Relaxed structures from a DFT study of Au at the Σ7 (321)[-111] symmetric tilt grain boundary in bcc Mo

They can include metastable forms and reference structures, such as a clean host or a free molecule. Learned potentials proposed many of the starting structures, and made any amorphous part.

A periodic cell (AuMo149), relaxed in r2SCAN with the first 20 atoms held:
150
Lattice="7.2764 6.8065 0 -6.3669 6.8065 0 0 0 25.7458" pbc="T T T"
Mo -0.894 1.156 0.536
Mo -4.533 7.961 0.536
Mo -1.804 7.962 0.536
Mo 0.925 7.962 0.536
Mo 3.654 7.962 0.536
Mo -1.869 3.673 0.943
Mo 0.859 3.672 0.943
Mo 3.588 3.673 0.943
Mo -0.05 10.479 0.943
Mo 2.678 10.479 0.943
Mo 0.036 1.312 23.963
Mo -3.602 8.119 23.963
Mo -0.873 8.119 23.963
Mo 1.855 8.119 23.963
Mo 4.584 8.119 23.963
Mo -2.767 5.698 24.999
Mo -0.039 5.698 24.999
Mo 2.69 5.698 24.999
Mo 5.419 5.698 24.999
Mo 1.78 12.504 24.999
Mo -5.475 6 2.045
Mo -2.747 6 2.043
Mo -0.018 6.002 2.044
Mo 2.712 6.001 2.043
Mo 5.44 6.001 2.044
Mo -0.022 1.689 2.897
Mo -3.66 8.496 2.895
Mo -0.932 8.496 2.897
Mo 1.797 8.496 2.896
Mo 4.525 8.496 2.897
Mo -3.652 4.075 3.636
Mo -0.923 4.075 3.635
Mo 1.808 4.075 3.634
Mo -1.83 10.882 3.635
Mo 0.897 10.881 3.636
Mo -4.583 6.509 4.536
Mo -1.853 6.511 4.535
Mo 0.876 6.511 4.533
Mo 3.605 6.511 4.537
Mo 6.333 6.51 4.538
Mo -1.853 2.144 5.372
Mo 0.878 2.143 5.369
Mo -2.76 8.951 5.372
Mo -0.029 8.953 5.373
Mo 2.696 8.953 5.374
Mo -2.756 4.564 6.187
Mo -0.022 4.563 6.185
Mo 2.71 4.564 6.185
Mo -0.932 11.37 6.188
Mo 1.792 11.372 6.194
Mo -3.665 7.005 7.046
Mo -0.935 7.007 7.044
Mo 1.794 7.01 7.048
Mo -0.031 0.2 7.051
Mo 4.52 7.005 7.051
Mo -0.941 2.627 7.914
Mo 1.79 2.626 7.909
Mo -1.844 9.439 7.915
Mo 0.877 9.436 7.923
Mo 3.606 9.431 7.923
Mo -4.573 5.039 8.698
Mo -1.836 5.042 8.688
Mo 0.884 5.035 8.665
Mo 3.62 5.038 8.704
Mo -0.032 11.843 8.717
Mo -2.744 7.513 9.549
Mo -5.479 7.502 9.556
Mo -0.018 7.517 9.562
Mo 2.698 7.496 9.566
Mo 5.431 7.498 9.572
Mo -2.738 3.077 10.521
Mo -0.017 3.076 10.518
Mo 2.713 3.075 10.493
Mo -0.921 9.891 10.555
Mo 1.811 9.883 10.552
Mo 1.712 5.5 11.037
Mo -3.673 5.494 11.081
Mo -0.964 5.489 11.076
Mo 4.458 5.5 11.113
Mo 0.861 12.307 11.098
Mo -0.865 1.135 12.123
Mo -4.534 7.924 12.1
Mo -1.792 7.919 12.125
Mo 0.965 7.899 12.144
Mo 3.729 7.96 12.169
Au 2.739 5.611 13.418
Mo -2.768 5.679 13.411
Mo -0.07 5.653 13.41
Mo 5.521 5.663 13.395
Mo 1.846 12.471 13.406
Mo -2.573 9.872 13.716
Mo -1.728 3.164 13.818
Mo 0.994 3.188 13.815
Mo 0.084 9.934 13.805
Mo 2.807 9.95 13.826
Mo -4.522 7.648 14.913
Mo -1.786 7.618 14.92
Mo 0.964 7.595 14.902
Mo 6.408 7.636 14.912
Mo 3.72 7.674 14.909
Mo 4.541 5.141 15.724
Mo -3.607 5.127 15.776
Mo -0.894 5.122 15.783
Mo 1.8 5.12 15.829
Mo 0.935 11.932 15.758
Mo 0.007 2.736 16.515
Mo 2.743 2.752 16.514
Mo -0.887 9.543 16.487
Mo 1.834 9.546 16.507
Mo 4.561 9.548 16.532
Mo -5.425 7.107 17.41
Mo -2.702 7.117 17.416
Mo 0.031 7.117 17.409
Mo 2.758 7.103 17.416
Mo 5.491 7.101 17.405
Mo 3.671 4.665 18.242
Mo 0.016 11.475 18.227
Mo 2.751 11.474 18.248
Mo -1.792 4.67 18.253
Mo 0.929 4.66 18.28
Mo -0.895 2.243 19.068
Mo 1.835 2.246 19.067
Mo 3.653 9.049 19.062
Mo -1.801 9.056 19.063
Mo 0.923 9.052 19.063
Mo -3.621 6.609 19.923
Mo -0.894 6.608 19.926
Mo 1.841 6.61 19.922
Mo 4.57 6.605 19.922
Mo 0.928 13.413 19.921
Mo -2.713 4.178 20.795
Mo 0.019 4.178 20.796
Mo 2.751 4.177 20.795
Mo -0.889 10.984 20.792
Mo 1.834 10.985 20.788
Mo 0.919 1.766 21.576
Mo -2.719 8.575 21.572
Mo 0.01 8.574 21.572
Mo 2.738 8.573 21.573
Mo 5.466 8.572 21.573
Mo -4.545 6.103 22.437
Mo -1.817 6.103 22.437
Mo 0.913 6.104 22.438
Mo 3.64 6.103 22.436
Mo 6.37 6.103 22.436
Mo -0.914 3.726 23.407
Mo 1.815 3.727 23.407
Mo -1.824 10.532 23.407
Mo 0.903 10.533 23.406
Mo 3.632 10.532 23.404

A periodic cell (AuMo149), relaxed in r2SCAN with the first 20 atoms held:
150
Lattice="7.2764 6.8065 0 -6.3669 6.8065 0 0 0 25.7458" pbc="T T T"
Mo -0.894 1.156 0.536
Mo -4.533 7.961 0.536
Mo -1.804 7.962 0.536
Mo 0.925 7.962 0.536
Mo 3.654 7.962 0.536
Mo -1.869 3.673 0.943
Mo 0.859 3.672 0.943
Mo 3.588 3.673 0.943
Mo -0.05 10.479 0.943
Mo 2.678 10.479 0.943
Mo 0.036 1.312 23.963
Mo -3.602 8.119 23.963
Mo -0.873 8.119 23.963
Mo 1.855 8.119 23.963
Mo 4.584 8.119 23.963
Mo -2.767 5.698 24.999
Mo -0.039 5.698 24.999
Mo 2.69 5.698 24.999
Mo 5.419 5.698 24.999
Mo 1.78 12.504 24.999
Mo -5.467 5.997 2.042
Mo -2.737 5.995 2.04
Mo -0.011 5.995 2.043
Mo 2.718 5.996 2.042
Mo 5.446 5.996 2.042
Mo -0.014 1.683 2.896
Mo -3.651 8.489 2.897
Mo -0.925 8.487 2.897
Mo 1.805 8.487 2.897
Mo 4.534 8.489 2.895
Mo -3.64 4.068 3.633
Mo -0.911 4.068 3.637
Mo 1.817 4.066 3.636
Mo -1.822 10.873 3.635
Mo 0.905 10.873 3.634
Mo -4.566 6.5 4.533
Mo -1.838 6.5 4.538
Mo 0.889 6.5 4.538
Mo 3.615 6.501 4.539
Mo 6.346 6.502 4.532
Mo -1.836 2.136 5.369
Mo 0.894 2.132 5.373
Mo -2.746 8.94 5.378
Mo -0.017 8.94 5.372
Mo 2.712 8.94 5.366
Mo -2.732 4.553 6.193
Mo -0.002 4.553 6.195
Mo 2.719 4.551 6.189
Mo -0.916 11.358 6.188
Mo 1.814 11.361 6.184
Mo -0.006 0.191 7.046
Mo -3.646 6.992 7.045
Mo 4.537 6.995 7.041
Mo -0.913 6.991 7.057
Mo 1.802 6.994 7.059
Mo -0.914 2.616 7.913
Mo 1.815 2.614 7.924
Mo -1.828 9.421 7.917
Mo 0.91 9.414 7.904
Mo 3.629 9.417 7.906
Mo -4.553 5.02 8.692
Mo -1.819 5.022 8.698
Mo 0.918 5.018 8.719
Mo 3.633 5.029 8.695
Mo 0.002 11.848 8.678
Mo -2.742 7.48 9.548
Mo -5.454 7.492 9.568
Mo -0.014 7.489 9.596
Mo 2.737 7.481 9.557
Mo 5.46 7.492 9.558
Mo -0.853 9.927 10.418
Mo -2.721 3.062 10.505
Mo 0.011 3.063 10.509
Mo 1.845 9.886 10.508
Mo 2.759 3.035 10.565
Mo -0.953 5.441 11.088
Mo -3.676 5.477 11.094
Mo 1.795 5.463 11.106
Mo 4.521 5.468 11.097
Mo 0.879 12.286 11.085
Mo -0.872 1.116 12.122
Mo -4.588 7.885 12.127
Mo 1.081 7.948 12.115
Mo 3.702 7.926 12.126
Au -1.723 8.04 12.168
Mo -2.787 5.681 13.424
Mo 2.708 5.693 13.43
Mo 5.451 5.678 13.415
Mo -0.033 5.761 13.407
Mo 1.781 12.467 13.415
Mo -1.777 3.2 13.798
Mo 0.929 3.196 13.799
Mo 0.051 9.948 13.786
Mo 2.759 9.977 13.828
Mo -2.769 10.03 13.87
Mo -4.562 7.639 14.927
Mo 6.364 7.646 14.912
Mo -1.826 7.662 14.911
Mo 0.925 7.651 14.934
Mo 3.651 7.652 14.925
Mo -3.626 5.147 15.764
Mo 4.552 5.14 15.772
Mo -0.904 5.152 15.763
Mo 1.809 5.154 15.776
Mo 0.914 11.941 15.778
Mo -0.008 2.761 16.505
Mo 2.714 2.763 16.498
Mo -0.919 9.557 16.518
Mo 1.813 9.565 16.515
Mo 4.546 9.567 16.515
Mo -5.447 7.123 17.412
Mo -2.725 7.124 17.415
Mo 0.004 7.127 17.411
Mo 2.743 7.122 17.416
Mo 5.474 7.124 17.413
Mo -1.808 4.679 18.245
Mo 3.647 4.683 18.247
Mo 0.916 4.679 18.252
Mo 0.009 11.484 18.251
Mo 2.738 11.485 18.254
Mo -0.907 2.256 19.066
Mo 1.818 2.257 19.067
Mo -1.821 9.065 19.063
Mo 0.911 9.063 19.069
Mo 3.64 9.064 19.066
Mo -3.632 6.618 19.924
Mo -0.905 6.619 19.925
Mo 1.825 6.619 19.924
Mo 4.555 6.617 19.926
Mo 0.916 13.424 19.927
Mo -2.718 4.187 20.794
Mo 0.008 4.188 20.794
Mo 2.738 4.186 20.793
Mo -0.901 10.992 20.794
Mo 1.829 10.992 20.79
Mo 0.912 1.775 21.572
Mo -2.728 8.581 21.576
Mo 0 8.582 21.573
Mo 2.73 8.581 21.574
Mo 5.46 8.582 21.574
Mo -4.549 6.107 22.436
Mo -1.821 6.108 22.435
Mo 0.907 6.108 22.437
Mo 3.636 6.108 22.437
Mo 6.365 6.108 22.436
Mo -0.919 3.729 23.406
Mo 1.809 3.729 23.406
Mo -1.829 10.536 23.405
Mo 0.9 10.536 23.409
Mo 3.628 10.536 23.404

A periodic cell (AuMo149), relaxed in r2SCAN with the first 20 atoms held:
150
Lattice="7.2764 6.8065 0 -6.3669 6.8065 0 0 0 25.7458" pbc="T T T"
Mo -0.894 1.156 0.536
Mo -4.533 7.961 0.536
Mo -1.804 7.962 0.536
Mo 0.925 7.962 0.536
Mo 3.654 7.962 0.536
Mo -1.869 3.673 0.943
Mo 0.859 3.672 0.943
Mo 3.588 3.673 0.943
Mo -0.05 10.479 0.943
Mo 2.678 10.479 0.943
Mo 0.036 1.312 23.963
Mo -3.602 8.119 23.963
Mo -0.873 8.119 23.963
Mo 1.855 8.119 23.963
Mo 4.584 8.119 23.963
Mo -2.767 5.698 24.999
Mo -0.039 5.698 24.999
Mo 2.69 5.698 24.999
Mo 5.419 5.698 24.999
Mo 1.78 12.504 24.999
Mo -5.473 5.993 2.042
Mo -2.744 5.994 2.041
Mo -0.015 5.993 2.041
Mo 2.715 5.993 2.04
Mo 5.442 5.994 2.042
Mo -0.018 1.678 2.897
Mo -3.656 8.484 2.896
Mo -0.928 8.484 2.896
Mo 1.801 8.483 2.897
Mo 4.53 8.484 2.897
Mo -3.647 4.063 3.633
Mo -0.919 4.063 3.633
Mo 1.81 4.063 3.634
Mo -1.828 10.87 3.634
Mo 0.901 10.87 3.635
Mo -4.575 6.495 4.536
Mo -1.847 6.494 4.536
Mo 0.882 6.495 4.535
Mo 3.611 6.495 4.535
Mo 6.34 6.495 4.536
Mo -1.846 2.127 5.37
Mo 0.885 2.127 5.369
Mo -2.755 8.933 5.369
Mo -0.026 8.934 5.369
Mo 2.703 8.935 5.37
Mo -2.745 4.543 6.19
Mo -0.017 4.543 6.19
Mo 2.713 4.544 6.186
Mo -0.925 11.352 6.187
Mo 1.804 11.35 6.189
Mo -0.02 0.18 7.048
Mo -3.656 6.983 7.048
Mo -0.928 6.982 7.044
Mo 1.799 6.985 7.043
Mo 4.527 6.985 7.046
Mo -0.928 2.6 7.912
Mo 1.801 2.602 7.911
Mo -1.837 9.409 7.908
Mo 0.886 9.412 7.91
Mo 3.617 9.408 7.913
Mo -4.562 5.013 8.701
Mo -1.834 5.009 8.701
Mo 0.896 5.012 8.7
Mo 3.621 5.019 8.693
Mo -0.013 11.825 8.699
Mo -5.462 7.474 9.566
Mo -2.73 7.464 9.559
Mo -0.006 7.467 9.553
Mo 2.71 7.479 9.56
Mo 5.446 7.476 9.564
Mo -2.734 3.043 10.516
Mo -0.009 3.047 10.505
Mo 2.734 3.051 10.486
Mo -0.907 9.865 10.49
Mo 1.812 9.857 10.508
Mo -3.681 5.448 11.109
Mo -0.948 5.438 11.108
Mo 1.771 5.456 11.11
Mo 4.489 5.466 11.087
Mo 0.871 12.272 11.1
Mo -0.888 1.086 12.122
Mo -4.534 7.911 12.101
Mo -1.791 7.859 12.063
Mo 0.91 7.929 12.114
Mo 3.644 7.895 12.117
Mo 5.42 5.632 13.414
Mo -2.76 5.719 13.426
Mo -0.044 5.73 13.435
Mo 2.674 5.778 13.431
Mo 1.786 12.511 13.42
Au -2.752 9.977 13.504
Mo -1.791 3.163 13.789
Mo 0.79 3.234 13.814
Mo 2.746 9.991 13.79
Mo 0.124 9.943 13.851
Mo 6.357 7.629 14.907
Mo -4.531 7.709 14.871
Mo -1.802 7.678 14.928
Mo 0.927 7.658 14.945
Mo 3.647 7.655 14.92
Mo 4.543 5.132 15.773
Mo -3.631 5.158 15.767
Mo -0.913 5.153 15.78
Mo 1.824 5.156 15.79
Mo 0.928 11.96 15.774
Mo -0.004 2.765 16.5
Mo 2.743 2.765 16.528
Mo -0.895 9.573 16.544
Mo 1.834 9.57 16.527
Mo 4.552 9.57 16.507
Mo -5.435 7.136 17.396
Mo -2.706 7.136 17.404
Mo 0.022 7.127 17.425
Mo 2.754 7.129 17.422
Mo 5.481 7.128 17.409
Mo -1.805 4.685 18.248
Mo 0.925 4.687 18.247
Mo 0.023 11.496 18.249
Mo 2.751 11.497 18.25
Mo 3.661 4.687 18.259
Mo -0.899 2.265 19.062
Mo 1.828 2.265 19.059
Mo -1.807 9.071 19.073
Mo 0.922 9.071 19.071
Mo 3.652 9.068 19.069
Mo -3.625 6.627 19.918
Mo -0.897 6.622 19.928
Mo 1.832 6.623 19.93
Mo 4.564 6.623 19.925
Mo 0.925 13.435 19.922
Mo -2.714 4.191 20.792
Mo 0.015 4.187 20.793
Mo 2.743 4.19 20.792
Mo -0.891 10.998 20.796
Mo 1.835 10.998 20.791
Mo 0.915 1.777 21.575
Mo -2.726 8.585 21.573
Mo 0.006 8.585 21.576
Mo 2.737 8.585 21.577
Mo 5.464 8.584 21.573
Mo -4.546 6.112 22.435
Mo -1.818 6.111 22.433
Mo 0.912 6.111 22.438
Mo 3.64 6.11 22.436
Mo 6.37 6.11 22.437
Mo -0.917 3.73 23.403
Mo 1.812 3.73 23.405
Mo -1.827 10.537 23.405
Mo 0.903 10.537 23.407
Mo 3.631 10.537 23.406

A periodic cell (AuMo149), relaxed in r2SCAN with the first 20 atoms held:
150
Lattice="7.2764 6.8065 0 -6.3669 6.8065 0 0 0 25.7458" pbc="T T T"
Mo -0.894 1.156 0.536
Mo -4.533 7.961 0.536
Mo -1.804 7.962 0.536
Mo 0.925 7.962 0.536
Mo 3.654 7.962 0.536
Mo -1.869 3.673 0.943
Mo 0.859 3.672 0.943
Mo 3.588 3.673 0.943
Mo -0.05 10.479 0.943
Mo 2.678 10.479 0.943
Mo 0.036 1.312 23.963
Mo -3.602 8.119 23.963
Mo -0.873 8.119 23.963
Mo 1.855 8.119 23.963
Mo 4.584 8.119 23.963
Mo -2.767 5.698 24.999
Mo -0.039 5.698 24.999
Mo 2.69 5.698 24.999
Mo 5.419 5.698 24.999
Mo 1.78 12.504 24.999
Mo -5.482 6.005 2.045
Mo -2.754 6.005 2.045
Mo -0.026 6.006 2.041
Mo 2.706 6.008 2.042
Mo 5.433 6.006 2.044
Mo -0.03 1.696 2.896
Mo -3.669 8.501 2.895
Mo -0.939 8.506 2.896
Mo 1.79 8.506 2.897
Mo 4.52 8.507 2.895
Mo -3.661 4.087 3.639
Mo -0.933 4.086 3.632
Mo 1.797 4.083 3.626
Mo -1.837 10.891 3.631
Mo 0.891 10.892 3.636
Mo -4.591 6.521 4.538
Mo -1.863 6.522 4.536
Mo 0.866 6.526 4.535
Mo 3.596 6.526 4.535
Mo 6.326 6.522 4.538
Mo -1.862 2.158 5.376
Mo 0.866 2.159 5.373
Mo -2.772 8.967 5.372
Mo -0.044 8.972 5.372
Mo 2.687 8.97 5.373
Mo -2.767 4.584 6.192
Mo -0.033 4.583 6.18
Mo 2.693 4.579 6.157
Mo -0.938 11.386 6.185
Mo 1.772 11.391 6.209
Mo -0.951 7.037 7.048
Mo 1.775 7.044 7.041
Mo 4.51 7.027 7.043
Mo -0.036 0.21 7.051
Mo -3.679 7.025 7.052
Mo -0.952 2.648 7.907
Mo 1.769 2.642 7.917
Mo -1.86 9.463 7.919
Mo 0.878 9.456 7.931
Mo 3.594 9.458 7.923
Mo 3.545 5.038 8.595
Mo -4.592 5.066 8.715
Mo -1.849 5.059 8.69
Mo 0.864 5.054 8.668
Mo -0.07 11.879 8.741
Mo -0.032 7.537 9.556
Mo 2.724 7.512 9.567
Mo -5.471 7.551 9.573
Mo -2.76 7.552 9.562
Mo 5.467 7.575 9.552
Mo -2.75 3.111 10.527
Mo -0.001 3.109 10.538
Mo 1.806 9.914 10.545
Mo 2.731 3.143 10.562
Mo -0.872 9.851 10.572
Mo -3.671 5.527 11.085
Mo -0.993 5.521 11.078
Mo 1.668 5.535 11.051
Au 4.404 5.512 11.05
Mo 0.864 12.327 11.126
Mo -0.888 1.133 12.125
Mo -4.517 7.939 12.132
Mo -1.783 7.932 12.136
Mo 0.961 7.922 12.135
Mo 3.659 7.989 12.138
Mo 0.007 5.649 13.395
Mo 2.764 5.624 13.35
Mo 5.527 5.584 13.424
Mo -2.742 5.657 13.412
Mo 1.849 12.463 13.421
Mo -1.754 3.138 13.826
Mo 0.964 3.12 13.822
Mo 0.065 9.937 13.832
Mo 2.808 9.937 13.841
Mo -2.678 9.92 13.856
Mo -4.517 7.603 14.928
Mo -1.779 7.599 14.925
Mo 0.958 7.585 14.911
Mo 3.673 7.585 14.902
Mo 6.394 7.586 14.908
Mo 1.858 5.109 15.743
Mo 4.592 5.107 15.738
Mo -3.597 5.107 15.782
Mo -0.874 5.105 15.766
Mo 0.954 11.912 15.784
Mo 0.023 2.722 16.513
Mo 2.756 2.723 16.517
Mo -0.878 9.523 16.515
Mo 1.844 9.521 16.514
Mo 4.574 9.521 16.512
Mo -5.418 7.093 17.415
Mo -2.687 7.091 17.416
Mo 0.046 7.084 17.41
Mo 2.776 7.082 17.401
Mo 5.498 7.087 17.407
Mo -1.779 4.648 18.248
Mo 0.947 4.647 18.242
Mo 3.672 4.648 18.245
Mo 0.033 11.455 18.246
Mo 2.768 11.453 18.251
Mo -0.884 2.231 19.065
Mo 1.844 2.23 19.067
Mo -1.792 9.037 19.067
Mo 0.939 9.034 19.064
Mo 3.664 9.035 19.064
Mo -3.611 6.595 19.925
Mo -0.881 6.595 19.923
Mo 1.846 6.595 19.923
Mo 4.575 6.595 19.923
Mo 0.935 13.401 19.925
Mo -2.703 4.167 20.794
Mo 0.027 4.167 20.793
Mo 2.755 4.168 20.788
Mo -0.883 10.973 20.793
Mo 1.845 10.973 20.793
Mo 0.924 1.759 21.573
Mo -2.713 8.565 21.573
Mo 0.015 8.564 21.573
Mo 2.744 8.564 21.573
Mo 5.471 8.564 21.573
Mo -4.539 6.097 22.437
Mo -1.811 6.098 22.438
Mo 0.918 6.098 22.436
Mo 3.645 6.096 22.437
Mo 6.375 6.098 22.437
Mo -0.911 3.723 23.409
Mo 1.816 3.724 23.41
Mo -1.822 10.531 23.405
Mo 0.907 10.53 23.408
Mo 3.637 10.53 23.409

A periodic cell (AuMo149), relaxed in r2SCAN with the first 20 atoms held:
150
Lattice="7.2764 6.8065 0 -6.3669 6.8065 0 0 0 25.7458" pbc="T T T"
Mo -0.894 1.156 0.536
Mo -4.533 7.961 0.536
Mo -1.804 7.962 0.536
Mo 0.925 7.962 0.536
Mo 3.654 7.962 0.536
Mo -1.869 3.673 0.943
Mo 0.859 3.672 0.943
Mo 3.588 3.673 0.943
Mo -0.05 10.479 0.943
Mo 2.678 10.479 0.943
Mo 0.036 1.312 23.963
Mo -3.602 8.119 23.963
Mo -0.873 8.119 23.963
Mo 1.855 8.119 23.963
Mo 4.584 8.119 23.963
Mo -2.767 5.698 24.999
Mo -0.039 5.698 24.999
Mo 2.69 5.698 24.999
Mo 5.419 5.698 24.999
Mo 1.78 12.504 24.999
Mo -5.476 5.987 2.044
Mo -2.747 5.988 2.043
Mo -0.019 5.988 2.043
Mo 2.71 5.988 2.044
Mo 5.438 5.987 2.041
Mo -0.023 1.667 2.899
Mo -3.66 8.473 2.9
Mo -0.93 8.473 2.899
Mo 1.798 8.472 2.9
Mo 4.525 8.474 2.9
Mo -3.652 4.052 3.636
Mo -0.924 4.05 3.634
Mo 1.804 4.051 3.636
Mo -1.834 10.857 3.637
Mo 0.895 10.858 3.634
Mo -4.582 6.478 4.538
Mo -1.852 6.479 4.54
Mo 0.875 6.478 4.54
Mo 3.603 6.478 4.539
Mo 6.332 6.478 4.538
Mo -1.855 2.109 5.373
Mo 0.877 2.109 5.375
Mo -2.761 8.915 5.371
Mo -0.033 8.915 5.373
Mo 2.693 8.915 5.374
Mo -2.751 4.523 6.194
Mo -0.026 4.525 6.198
Mo 2.701 4.523 6.195
Mo -0.938 11.329 6.192
Mo 1.793 11.329 6.193
Mo -0.034 0.151 7.044
Mo -3.666 6.957 7.048
Mo 4.513 6.961 7.048
Mo -0.938 6.958 7.055
Mo 1.789 6.959 7.055
Mo -0.941 2.575 7.912
Mo 1.787 2.574 7.908
Mo -1.851 9.379 7.915
Mo 0.876 9.38 7.914
Mo 3.602 9.385 7.912
Mo -4.575 4.987 8.699
Mo -1.841 4.986 8.72
Mo 0.882 4.988 8.719
Mo 3.602 4.989 8.715
Mo -0.038 11.796 8.7
Mo -5.483 7.436 9.553
Mo -2.748 7.432 9.557
Mo -0.019 7.43 9.575
Mo 2.702 7.438 9.571
Mo 5.427 7.449 9.558
Mo -2.755 3.031 10.504
Mo -0.035 3.024 10.498
Mo 2.687 3.018 10.498
Mo -0.941 9.831 10.505
Mo 1.789 9.842 10.503
Mo -3.683 5.426 11.124
Mo 4.477 5.424 11.118
Mo 0.846 12.231 11.092
Mo -0.945 5.414 11.156
Mo 1.761 5.397 11.172
Mo -0.913 1.078 12.098
Mo -4.575 7.857 12.059
Mo -1.822 7.904 12.08
Mo 0.931 7.921 12.103
Mo 3.651 7.904 12.102
Mo -2.797 10.13 13.288
Mo -2.819 5.695 13.441
Mo 5.438 5.7 13.432
Mo 1.754 12.483 13.421
Mo 2.678 5.807 13.471
Mo -0.075 5.854 13.488
Mo 0.915 3.252 13.633
Mo -1.784 3.235 13.709
Mo 0.008 9.956 13.806
Mo 2.745 9.983 13.758
Au -1.792 7.868 14.815
Mo -4.593 7.679 14.85
Mo 3.696 7.712 14.926
Mo 6.385 7.704 14.895
Mo 1.008 7.72 14.979
Mo -3.627 5.179 15.78
Mo -0.909 5.169 15.777
Mo 1.84 5.173 15.78
Mo 4.567 5.167 15.775
Mo 0.927 11.985 15.779
Mo 2.772 2.768 16.434
Mo 0.022 2.797 16.482
Mo 1.852 9.61 16.537
Mo 4.559 9.602 16.508
Mo -0.85 9.644 16.585
Mo 2.771 7.149 17.424
Mo -5.422 7.165 17.384
Mo -2.712 7.155 17.427
Mo 0.011 7.159 17.398
Mo 5.5 7.16 17.409
Mo -1.793 4.704 18.248
Mo 0.947 4.697 18.227
Mo 3.667 4.709 18.248
Mo 0.036 11.537 18.267
Mo 2.753 11.517 18.253
Mo 1.84 2.287 19.044
Mo -0.886 2.289 19.055
Mo -1.801 9.093 19.063
Mo 0.938 9.087 19.08
Mo 3.663 9.086 19.073
Mo -3.616 6.643 19.919
Mo -0.885 6.637 19.92
Mo 1.831 6.642 19.913
Mo 4.57 6.643 19.927
Mo 0.936 13.457 19.919
Mo -2.706 4.205 20.786
Mo 0.025 4.202 20.784
Mo 2.748 4.202 20.785
Mo -0.888 11.011 20.791
Mo 1.844 11.013 20.795
Mo 0.921 1.788 21.567
Mo -2.721 8.598 21.565
Mo 0.01 8.596 21.574
Mo 2.742 8.595 21.578
Mo 5.471 8.598 21.575
Mo -4.542 6.118 22.435
Mo -1.813 6.12 22.429
Mo 0.916 6.116 22.432
Mo 3.642 6.119 22.431
Mo 6.372 6.119 22.436
Mo -0.915 3.735 23.397
Mo 1.814 3.734 23.401
Mo -1.825 10.541 23.401
Mo 0.902 10.541 23.402
Mo 3.633 10.543 23.405
